tetragonal BaLiSeF in P4/nmm
functional: hybrid DFT (HSE06)
E_f: -2.6 eV atom⁻¹

trigonal ZrP2O6Cl2 in P-3m1
functional: r2SCAN+D3(BJ)
G_VRH: 36.53 GPa
Young's modulus (Voigt–Reuss–Hill average): 88.11 GPa
elastic tensor component C11: 158.9 GPa
elastic tensor component C12: 56.19 GPa
elastic tensor component C13: 23.43 GPa